When the (11-20) surface of Ni2Cu4Al intermetallic (R3m, #160) (5.1 Å film) is calculated with r2SCAN, the electron work function is 4.35 eV.
When the (10-10) surface of calcium antimonide (CaSb) (P63/mmc, #194) (12.3 Å film) is calculated with PBEsol+D3(BJ) (remark: doubtful: the cells may differ in a second way, such as a distortion that only some of them made, so their differences needn't come from the stated change), the electron work function is 3.11 eV.